Relaxed structures from a DFT study of TaBr5 adsorbed on Si-terminated TaSi2(10-12) precovered with 11.8 Si per nm²

They can include metastable forms and reference structures, such as a clean host or a free molecule. Learned potentials proposed many of the starting structures, and made any amorphous part.

A slab (Br5Si78Ta28), relaxed in rev-vdW-DF2 with the first 45 atoms held:
111
Lattice="14.3049 0 0 -4.6427 10.6756 0 0 0 27.5" pbc="T T F"
Si 10.787 1.638 6
Si 6.519 2.264 6.038
Si -0.298 5.197 6
Si 9.74 5.822 6.038
Si 2.923 8.755 6
Si -1.344 9.381 6.038
Si 13.721 0.529 6.488
Si 2.636 4.087 6.488
Si 5.857 7.646 6.488
Ta 8.317 0.564 6.88
Si 4.068 1.101 6.86
Ta 11.538 4.123 6.88
Si 7.289 4.66 6.86
Ta 0.454 7.681 6.88
Si 10.509 8.218 6.86
Ta 0.257 3.004 7.31
Ta 3.478 6.563 7.31
Ta 6.698 10.121 7.31
Ta 1.67 0.107 7.74
Ta 4.891 3.665 7.74
Ta 8.112 7.224 7.74
Si 9.069 3.049 7.759
Si -2.015 6.607 7.759
Si 1.205 10.166 7.759
Si 12.182 1.921 8.132
Si 1.098 5.48 8.132
Si 4.319 9.038 8.132
Si 6.761 2.045 8.581
Si 2.493 2.671 8.62
Si 9.981 5.604 8.581
Si 5.714 6.229 8.62
Si -1.103 9.162 8.581
Si 8.935 9.788 8.62
Si 9.695 0.936 9.069
Si -1.389 4.494 9.069
Si 1.831 8.053 9.069
Si 0.042 1.508 9.442
Si 3.263 5.067 9.442
Si 6.483 8.625 9.442
Ta 4.291 0.971 9.461
Ta 7.512 4.53 9.461
Ta 10.733 8.088 9.461
Ta 10.536 3.411 9.891
Ta -0.548 6.97 9.891
Ta 2.672 10.528 9.891
Si 5.052 3.468 10.303
Ta 0.858 4.08 10.348
Si 8.243 7.005 10.287
Ta 4.08 7.634 10.329
Si -2.835 10.555 10.281
Ta 11.935 0.518 10.357
Si 8.183 2.295 10.717
Si 11.386 5.87 10.67
Si 0.304 9.409 10.699
Si 2.756 2.486 11.143
Si 5.971 6.019 11.136
Si 9.188 9.6 11.135
Si 12.789 3.102 11.197
Si 4.902 10.143 11.182
Si 1.688 6.635 11.287
Si 5.688 1.353 11.626
Si 8.889 4.884 11.637
Si -2.149 8.414 11.673
Ta 3.557 4.947 12.024
Ta 0.315 1.402 12.052
Si 10.361 1.93 12.142
Si -0.747 5.493 12.112
Ta 6.77 8.492 12.096
Si 2.474 9.008 12.105
Ta 3.229 0.239 12.349
Ta 9.715 7.374 12.34
Ta 6.515 3.805 12.412
Ta 11.098 4.487 12.835
Ta 7.851 0.887 12.936
Si 4.279 7.368 12.941
Si 12.114 0.286 13.02
Si 1.226 3.88 12.96
Ta 0.071 8.034 12.982
Si -3.695 9.726 13.249
Si 4.207 2.646 13.25
Si 7.408 6.182 13.295
Si 0.879 10.45 13.531
Si 12.84 2.62 13.651
Si 8.932 3.255 13.679
Si -2.488 6.846 13.747
Si 5.273 10.172 13.661
Si 1.856 1.677 14.182
Si 5.16 5.19 14.234
Si 8.471 8.694 14.348
Si 0.217 5.682 14.416
Si 2.406 8.052 14.447
Si 2.581 5.661 14.568
Si 6.012 7.67 14.724
Si -1.42 9.866 14.705
Si 13.903 0.49 14.801
Si 9.343 6.343 14.753
Si 6.904 3.047 14.885
Si -1.757 4.387 15.137
Si 6.773 0.776 15.433
Si -1.127 7.659 15.446
Si 3.537 2.739 15.539
Si 3.792 9.757 15.538
Si 10.137 4.254 15.592
Si 4.497 0.623 16.056
Si 3.996 4.923 16.378
Br 1.458 7.639 17.648
Br -3.352 8.28 17.887
Ta -0.979 7.637 18.165
Br -1.245 5.232 18.252
Br -0.494 10.543 18.252
Br -0.816 8.046 20.605

A slab (Br5Si78Ta28), relaxed in rev-vdW-DF2 with the first 45 atoms held:
111
Lattice="14.3049 0 0 -4.6427 10.6756 0 0 0 27.5" pbc="T T F"
Si 10.787 1.638 6
Si 6.519 2.264 6.038
Si -0.298 5.197 6
Si 9.74 5.822 6.038
Si 2.923 8.755 6
Si -1.344 9.381 6.038
Si 13.721 0.529 6.488
Si 2.636 4.087 6.488
Si 5.857 7.646 6.488
Ta 8.317 0.564 6.88
Si 4.068 1.101 6.86
Ta 11.538 4.123 6.88
Si 7.289 4.66 6.86
Ta 0.454 7.681 6.88
Si 10.509 8.218 6.86
Ta 0.257 3.004 7.31
Ta 3.478 6.563 7.31
Ta 6.698 10.121 7.31
Ta 1.67 0.107 7.74
Ta 4.891 3.665 7.74
Ta 8.112 7.224 7.74
Si 9.069 3.049 7.759
Si -2.015 6.607 7.759
Si 1.205 10.166 7.759
Si 12.182 1.921 8.132
Si 1.098 5.48 8.132
Si 4.319 9.038 8.132
Si 6.761 2.045 8.581
Si 2.493 2.671 8.62
Si 9.981 5.604 8.581
Si 5.714 6.229 8.62
Si -1.103 9.162 8.581
Si 8.935 9.788 8.62
Si 9.695 0.936 9.069
Si -1.389 4.494 9.069
Si 1.831 8.053 9.069
Si 0.042 1.508 9.442
Si 3.263 5.067 9.442
Si 6.483 8.625 9.442
Ta 4.291 0.971 9.461
Ta 7.512 4.53 9.461
Ta 10.733 8.088 9.461
Ta 10.536 3.411 9.891
Ta -0.548 6.97 9.891
Ta 2.672 10.528 9.891
Ta 11.938 0.521 10.348
Si 5.054 3.462 10.307
Si 8.253 7.007 10.305
Ta 4.08 7.636 10.323
Si -2.827 10.553 10.287
Ta 0.863 4.087 10.359
Si 8.18 2.302 10.698
Si 11.386 5.87 10.679
Si 0.31 9.413 10.689
Si 2.748 2.475 11.147
Si 12.786 3.083 11.196
Si 5.968 6.019 11.152
Si 9.173 9.607 11.155
Si 4.909 10.162 11.183
Si 1.69 6.647 11.268
Si 8.897 4.874 11.637
Si 5.657 1.344 11.663
Si -2.174 8.419 11.656
Ta 0.342 1.404 12.038
Ta 3.544 4.942 12.022
Si 10.341 1.922 12.138
Si -0.739 5.491 12.128
Ta 6.748 8.5 12.112
Si 2.469 9.042 12.106
Ta 3.237 0.219 12.359
Ta 6.51 3.792 12.444
Ta 9.698 7.391 12.409
Ta 11.113 4.48 12.831
Ta 7.871 0.91 12.855
Si 4.196 7.348 12.924
Ta 0.045 8.043 12.915
Si 12.077 0.287 13.012
Si 1.188 3.878 12.996
Si 4.185 2.642 13.218
Si -3.682 9.761 13.246
Si 7.415 6.154 13.301
Si 0.903 10.429 13.646
Si 12.893 2.639 13.654
Si 8.947 3.262 13.688
Si -2.428 6.857 13.71
Si 5.169 10.129 13.741
Si 1.95 1.675 14.205
Si 5.118 5.206 14.269
Si 2.232 7.734 14.367
Si 8.402 8.803 14.353
Si 0.18 5.903 14.508
Si 2.507 5.342 14.643
Si 6.018 7.64 14.597
Si 13.933 0.603 14.712
Si 9.425 6.222 14.69
Si 6.9 2.829 14.829
Si -1.235 9.786 14.755
Si -1.748 4.43 15.128
Si 6.924 0.582 15.442
Si 3.767 2.547 15.549
Si 3.666 9.342 15.5
Si 10.172 4.197 15.612
Si -1.274 7.591 15.602
Si 4.682 0.45 16.318
Si 3.943 4.757 16.41
Br 11.213 0.082 16.48
Ta 7.306 8.345 16.912
Br 9.818 8.563 17.177
Br 7.142 5.893 17.304
Br 4.347 8.28 17.532
Br 7.22 8.872 19.36

A slab (Br5Si78Ta28), relaxed in rev-vdW-DF2 with the first 45 atoms held:
111
Lattice="14.3049 0 0 -4.6427 10.6756 0 0 0 27.5" pbc="T T F"
Si 10.787 1.638 6
Si 6.519 2.264 6.038
Si -0.298 5.197 6
Si 9.74 5.822 6.038
Si 2.923 8.755 6
Si -1.344 9.381 6.038
Si 13.721 0.529 6.488
Si 2.636 4.087 6.488
Si 5.857 7.646 6.488
Ta 8.317 0.564 6.88
Si 4.068 1.101 6.86
Ta 11.538 4.123 6.88
Si 7.289 4.66 6.86
Ta 0.454 7.681 6.88
Si 10.509 8.218 6.86
Ta 0.257 3.004 7.31
Ta 3.478 6.563 7.31
Ta 6.698 10.121 7.31
Ta 1.67 0.107 7.74
Ta 4.891 3.665 7.74
Ta 8.112 7.224 7.74
Si 9.069 3.049 7.759
Si -2.015 6.607 7.759
Si 1.205 10.166 7.759
Si 12.182 1.921 8.132
Si 1.098 5.48 8.132
Si 4.319 9.038 8.132
Si 6.761 2.045 8.581
Si 2.493 2.671 8.62
Si 9.981 5.604 8.581
Si 5.714 6.229 8.62
Si -1.103 9.162 8.581
Si 8.935 9.788 8.62
Si 9.695 0.936 9.069
Si -1.389 4.494 9.069
Si 1.831 8.053 9.069
Si 0.042 1.508 9.442
Si 3.263 5.067 9.442
Si 6.483 8.625 9.442
Ta 4.291 0.971 9.461
Ta 7.512 4.53 9.461
Ta 10.733 8.088 9.461
Ta 10.536 3.411 9.891
Ta -0.548 6.97 9.891
Ta 2.672 10.528 9.891
Ta 11.937 0.522 10.344
Si 5.042 3.461 10.31
Si 8.243 6.997 10.28
Ta 4.078 7.639 10.324
Si -2.827 10.563 10.288
Ta 0.863 4.086 10.356
Si 8.185 2.294 10.719
Si 11.384 5.867 10.667
Si 0.301 9.403 10.692
Si 5.963 6.025 11.137
Si 9.197 9.608 11.131
Si 2.757 2.481 11.162
Si 12.788 3.105 11.19
Si 4.91 10.133 11.162
Si 1.685 6.648 11.29
Si 8.878 4.88 11.649
Si -2.167 8.429 11.65
Si 5.702 1.333 11.652
Ta 3.542 4.946 12.04
Ta 0.32 1.405 12.053
Si -0.745 5.498 12.13
Ta 6.793 8.492 12.071
Si 2.454 9.035 12.127
Si 10.37 1.945 12.15
Ta 9.706 7.377 12.328
Ta 3.218 0.232 12.382
Ta 6.507 3.811 12.413
Ta 11.092 4.499 12.839
Ta 7.907 0.885 12.945
Si 4.223 7.376 12.916
Si 12.194 0.309 12.986
Si 1.181 3.906 12.982
Ta 0.027 8.051 12.964
Si 4.22 2.638 13.275
Si 7.398 6.189 13.299
Si -3.679 9.717 13.282
Si 12.861 2.662 13.643
Si 5.393 10.182 13.594
Si 0.823 10.458 13.612
Si 8.925 3.253 13.73
Si -2.462 6.871 13.677
Si 1.852 1.702 14.188
Si 5.114 5.217 14.237
Si 2.253 7.861 14.438
Si 8.482 8.696 14.352
Si 0.15 5.821 14.492
Si 2.522 5.503 14.65
Si 5.928 7.791 14.65
Si 9.342 6.328 14.726
Si 13.91 0.501 14.798
Si 6.8 2.997 14.829
Si -1.455 9.769 14.778
Si 3.649 9.714 15.124
Si -1.762 4.399 15.156
Si 6.625 0.758 15.386
Si 3.558 2.696 15.564
Si 10.143 4.271 15.601
Si -1.349 7.567 15.593
Si 4.284 0.562 16.324
Si 3.994 4.871 16.42
Br 1.274 8.256 17.357
Br 4.302 10.122 17.407
Ta 6.238 0.016 17.943
Br 6.795 2.409 18.294
Br 3.683 0.249 18.742
Br 2.098 10.123 20.335

A slab (Br5Si78Ta28), relaxed in rev-vdW-DF2 with the first 45 atoms held:
111
Lattice="14.3049 0 0 -4.6427 10.6756 0 0 0 27.5" pbc="T T F"
Si 10.787 1.638 6
Si 6.519 2.264 6.038
Si -0.298 5.197 6
Si 9.74 5.822 6.038
Si 2.923 8.755 6
Si -1.344 9.381 6.038
Si 13.721 0.529 6.488
Si 2.636 4.087 6.488
Si 5.857 7.646 6.488
Ta 8.317 0.564 6.88
Si 4.068 1.101 6.86
Ta 11.538 4.123 6.88
Si 7.289 4.66 6.86
Ta 0.454 7.681 6.88
Si 10.509 8.218 6.86
Ta 0.257 3.004 7.31
Ta 3.478 6.563 7.31
Ta 6.698 10.121 7.31
Ta 1.67 0.107 7.74
Ta 4.891 3.665 7.74
Ta 8.112 7.224 7.74
Si 9.069 3.049 7.759
Si -2.015 6.607 7.759
Si 1.205 10.166 7.759
Si 12.182 1.921 8.132
Si 1.098 5.48 8.132
Si 4.319 9.038 8.132
Si 6.761 2.045 8.581
Si 2.493 2.671 8.62
Si 9.981 5.604 8.581
Si 5.714 6.229 8.62
Si -1.103 9.162 8.581
Si 8.935 9.788 8.62
Si 9.695 0.936 9.069
Si -1.389 4.494 9.069
Si 1.831 8.053 9.069
Si 0.042 1.508 9.442
Si 3.263 5.067 9.442
Si 6.483 8.625 9.442
Ta 4.291 0.971 9.461
Ta 7.512 4.53 9.461
Ta 10.733 8.088 9.461
Ta 10.536 3.411 9.891
Ta -0.548 6.97 9.891
Ta 2.672 10.528 9.891
Si 5.054 3.46 10.3
Si 8.246 7.007 10.28
Ta 4.08 7.635 10.331
Si -2.827 10.559 10.283
Ta 11.938 0.521 10.356
Ta 0.861 4.088 10.356
Si 8.184 2.295 10.717
Si 11.388 5.866 10.668
Si 0.297 9.41 10.708
Si 5.975 6.028 11.132
Si 9.189 9.606 11.137
Si 2.752 2.481 11.155
Si 12.787 3.108 11.195
Si 4.904 10.149 11.18
Si 1.683 6.646 11.286
Si 8.894 4.885 11.635
Si 5.671 1.353 11.651
Si -2.152 8.417 11.662
Ta 3.557 4.955 12.015
Ta 0.315 1.402 12.051
Si 10.369 1.941 12.15
Si -0.746 5.505 12.126
Ta 6.774 8.502 12.091
Si 2.452 9.026 12.104
Ta 9.717 7.378 12.323
Ta 3.22 0.224 12.363
Ta 6.512 3.812 12.411
Ta 11.1 4.504 12.847
Ta 7.85 0.903 12.934
Si 4.282 7.381 12.945
Si 12.132 0.295 13.02
Si 1.193 3.878 12.977
Ta 0.053 8.051 12.969
Si 4.195 2.652 13.244
Si -3.68 9.726 13.242
Si 7.415 6.192 13.286
Si 12.861 2.651 13.646
Si 0.852 10.479 13.639
Si 8.934 3.273 13.672
Si -2.461 6.884 13.709
Si 5.286 10.21 13.653
Si 1.895 1.668 14.183
Si 5.2 5.266 14.212
Si 8.491 8.699 14.34
Si 2.474 5.695 14.384
Si 2.398 8.124 14.447
Si 0.114 5.777 14.472
Si 9.358 6.345 14.729
Si 6.031 7.695 14.719
Si 13.908 0.493 14.786
Si 6.897 2.991 14.846
Si -1.265 9.821 14.793
Si -1.757 4.36 15.195
Si 6.771 0.766 15.453
Si 3.646 2.544 15.547
Si 3.816 9.801 15.522
Si 10.129 4.268 15.587
Si -1.264 7.597 15.583
Si 3.808 4.817 16.12
Si 4.597 0.496 16.433
Br 1.953 7.523 17.564
Br 1.505 4.094 18.187
Br 5.371 7.206 18.287
Ta 3.431 5.706 18.64
Br 4.939 3.804 19.175
Br 2.715 6.238 20.931

A slab (Br5Si78Ta28), relaxed in rev-vdW-DF2 with the first 45 atoms held:
111
Lattice="14.3049 0 0 -4.6427 10.6756 0 0 0 27.5" pbc="T T F"
Si 10.787 1.638 6
Si 6.519 2.264 6.038
Si -0.298 5.197 6
Si 9.74 5.822 6.038
Si 2.923 8.755 6
Si -1.344 9.381 6.038
Si 13.721 0.529 6.488
Si 2.636 4.087 6.488
Si 5.857 7.646 6.488
Ta 8.317 0.564 6.88
Si 4.068 1.101 6.86
Ta 11.538 4.123 6.88
Si 7.289 4.66 6.86
Ta 0.454 7.681 6.88
Si 10.509 8.218 6.86
Ta 0.257 3.004 7.31
Ta 3.478 6.563 7.31
Ta 6.698 10.121 7.31
Ta 1.67 0.107 7.74
Ta 4.891 3.665 7.74
Ta 8.112 7.224 7.74
Si 9.069 3.049 7.759
Si -2.015 6.607 7.759
Si 1.205 10.166 7.759
Si 12.182 1.921 8.132
Si 1.098 5.48 8.132
Si 4.319 9.038 8.132
Si 6.761 2.045 8.581
Si 2.493 2.671 8.62
Si 9.981 5.604 8.581
Si 5.714 6.229 8.62
Si -1.103 9.162 8.581
Si 8.935 9.788 8.62
Si 9.695 0.936 9.069
Si -1.389 4.494 9.069
Si 1.831 8.053 9.069
Si 0.042 1.508 9.442
Si 3.263 5.067 9.442
Si 6.483 8.625 9.442
Ta 4.291 0.971 9.461
Ta 7.512 4.53 9.461
Ta 10.733 8.088 9.461
Ta 10.536 3.411 9.891
Ta -0.548 6.97 9.891
Ta 2.672 10.528 9.891
Ta 11.937 0.518 10.336
Si 5.052 3.466 10.31
Si 8.242 7.007 10.289
Ta 4.08 7.633 10.334
Si -2.824 10.556 10.284
Ta 0.863 4.089 10.357
Si 8.18 2.29 10.709
Si 11.392 5.868 10.672
Si 0.302 9.41 10.707
Si 5.975 6.017 11.136
Si 9.192 9.611 11.131
Si 2.756 2.486 11.154
Si 12.797 3.102 11.199
Si 4.896 10.146 11.176
Si 1.683 6.648 11.296
Si 8.891 4.895 11.647
Si 5.67 1.348 11.667
Si -2.167 8.409 11.674
Ta 0.334 1.409 12.041
Ta 3.556 4.962 12.015
Si 10.371 1.92 12.139
Si -0.747 5.498 12.145
Ta 6.758 8.5 12.091
Si 2.448 9.024 12.104
Ta 9.701 7.395 12.346
Ta 3.225 0.228 12.36
Ta 6.513 3.806 12.425
Ta 11.104 4.49 12.829
Ta 7.859 0.888 12.917
Si 4.271 7.388 12.95
Si 12.124 0.298 12.969
Si 1.227 3.906 12.988
Ta 0.047 8.053 12.954
Si 4.192 2.652 13.233
Si -3.681 9.758 13.234
Si 7.4 6.193 13.293
Si 12.859 2.629 13.645
Si 8.933 3.249 13.624
Si 5.284 10.204 13.646
Si 0.871 10.464 13.654
Si -2.506 6.853 13.764
Si 1.932 1.709 14.197
Si 5.133 5.187 14.251
Si 8.442 8.817 14.296
Si 2.351 7.964 14.417
Si 0.132 5.791 14.534
Si 2.518 5.551 14.609
Si 6.025 7.694 14.724
Si 13.916 0.567 14.768
Si 9.256 6.534 14.816
Si -1.254 9.809 14.771
Si 7.009 3.033 14.907
Si -1.696 4.343 15.237
Si 6.827 0.786 15.448
Si 10.094 4.417 15.413
Si 3.761 9.719 15.438
Si 3.703 2.608 15.558
Si -1.241 7.614 15.577
Si 4.634 0.511 16.338
Br 10.947 1.426 16.339
Si 3.96 4.841 16.371
Br -0.272 3.326 17.433
Ta 11.332 3.61 17.629
Br 11.567 6.003 18.187
Br 8.858 3.647 18.323
Br 11.738 2.424 19.778
